DFT results

SiO2/Si(110) stack, Si atom (bonded to 2 O at 1.61 to 1.62 Å and 2 Si at 2.30 to 2.33 Å; bonded to the added O; 1.1 Å into the Si from the interface) at interstitial O (charge 0; 0.7 Å into the Si from the interface) in a stack / HSE06 ΔSCF (remark: atoms' shifts narrowly missed their lab check; one small model of the interface; the frozen core made Si's shifts 12% too large in test molecules) / Si 2p core-level shift (CLS) referenced to the same atom in the defect-free cell 0.46 eV